First-principles data

Task: estimate the BEEF-vdW on rev-vdW-DF2 geometries result for an ordered monolayer of the alcohol C12H26O (R-OH → RO* + H*, R = dodecyl, H* on a surface anion) on bare monoclinic ZrO2(001) (remark: not checked against measurements; the surface may rebuild to a lower form; a small difference, which magnifies errors; at one density or more, includes a rearrangement of the surface).
Answer: ΔE_rxn per additional molecule for a coverage change from 2.48 to 3.73 nm⁻² (exothermic if negative) -1.9 eV